HSE06 run on AlIn3O4F4 (space group P3m1) finished: calculated band-gap energy = 3.34 eV
HSE06 run on B₅PAsSb₃ (space group No. 160), (101̄0) biaxial strain, ε∥ = +1.5%, ε⊥ = 0 finished: calculated band-gap energy = 1.01 eV